We ran harmonic transition-state theory on r2SCAN+rVV10//rev-vdW-DF2 on the surface reaction CH₂C(CH)CH₂_ads → CH₂C(C)CH₂_ads + H_ads on single-crystal Ru(101̄1) (remark: the same calculation in rev-vdW-DF2 missed its lab check on barriers) and found that its log10(k_1/s⁻¹), forward step, T = 200 °C is 11.6, its log10(k_1/s⁻¹), forward step, T = 300 °C is 11.9, its log10(k_1/s⁻¹), forward step, T = 400 °C is 12.1 and its common logarithm of the rate constant of the back reaction in s⁻¹ per site, at 300 °C and unit coverages is 5.3.

We ran r2SCAN+rVV10 on lone platinum atom on a free-standing one-layer 1T-SnS₂ membrane with one missing S atom in the top face (at the global minimum of the potential energy surface) and found that its vertical displacement from the sheet midplane, upward positive is -0.65 angstrom, its Bader effective charge of Pt, positive for electron loss is -0.34 e, its Pt magnetic moment (Hirshfeld) is 0.00 Bohr magnetons, its total spin magnetic moment is 0 Bohr magnetons, its distance of closest approach between Pt and S atoms is 2.48 angstrom and its distance of closest approach between Pt and Sn atoms is 2.52 angstrom.

We ran r2SCAN ΔSCF on r2SCAN+rVV10 geometries on a surface O atom (bonded to H and 5 Mg; donating an H bond to S; 0.1 Å above the adsorbate-free surface's top heavy atom) beside reacted H2S (split into SH (on Mg) and H (on O)) on pristine MgO (100) facet (adsorbate coverage of 0.71 per nm²) (remark: its lab check passed, but had no case like this; other products may be lower) and found that its O 1s core ionization energy (relative to the vacuum level of the surface with no adsorbate, calibrated using one experimental peak) is 535.64 eV, its oxygen 1s core-electron binding energy shift (ΔCEBE) from the same level in the substrate is 1.77 eV, its O 1s BE shift from the substrate line (initial-state part only) is 1.58 eV and its ΔBE_final(O 1s) vs. substrate peak is 0.19 eV.

We ran transition-state theory on optB88-vdW//r2SCAN+rVV10 on the reaction C3H9Si* + H2 → C3H10Si + H* at a full inhibitor layer of (dimethylamino)trimethylsilane (bound by SiMe3(NMe2) + H* → SiC3H9* + C2H7N; 2.0 per nm²) on β-Si₃N₄(0001) with mixed OH/NH termination (6.0 and 6.0 groups per nm², respectively) (1.50 nm² supercell, gas pressure 10 Pa) (remark: r2SCAN+rVV10 missed its lab check on layers' densities and losses; the slab has a lower form) and found that its log10 of the net rate per site in s⁻¹ at 150 °C, for this reaction in the absence of competing ones is -28.7, its log10 of the net rate per site in s⁻¹ at 250 °C, for this reaction in the absence of competing ones is -22.7, its log10 of the net rate per site in s⁻¹ at 350 °C, for this reaction in the absence of competing ones is -18.6 and its log10 of the net rate per site in s⁻¹ at 450 °C, for this reaction in the absence of competing ones is -15.6.

When a Bᵢ center in elemental silicon (charge 0, spin 1/2, about Cs symmetry, nucleus: B with 4 Si at 1.98 to 2.14 Å, part of the defect and with the most spin) is calculated with HSE06 (remark: this charge is never the stable one; in a test radical the isotropic part was over 25% off the all-electron value), the isotropic ¹¹B hyperfine coupling constant is 35.5 MHz and the dipolar hyperfine coupling T of ¹¹B (A∥ = a_iso + 2T) is 21.3 MHz.

We ran harmonic transition-state theory on RPBE//rev-vdW-DF2 on the reaction CH3OH* → CH3O* + H* on Al-terminated θ-CuAl2(001) and found that its log10(k_1/s⁻¹), forward step, T = 200 °C is 10.4, its log10(k_1/s⁻¹), forward step, T = 300 °C is 10.9, its log10(k_1/s⁻¹), forward step, T = 400 °C is 11.2, its common logarithm of the rate constant of the back reaction in s⁻¹ per site, at 300 °C and unit coverages is 2.8 and its log10 of the reaction probability per incident gas molecule at 300 °C is -2.9.

When Cu₃Sn [P6₃/mmc] is calculated with r2SCAN + Boltzmann transport with electron-phonon scattering (remark: this method missed its lab check), the electrical resistivity due to phonon scattering at 295 K, current along a is 7.54 uOhm cm, the ρ_ph along the c axis at 295 K is 6.34 uOhm cm, the 295 K lattice-scattering resistivity ρ_ph (harmonic mean over the three principal axes) is 7.09 uOhm cm and the electron mean free path λ at 295 K, from the ρλ product and the phonon-limited resistivity is 13.9 nm.

We ran CCSD(T)//ωB97X-D3(BJ) on the gas-phase dissociation GaMeEt → GaEt + CH3 (remark: not checked against measurements) and found that its bond cleavage energy at 0 K is 1.41 eV.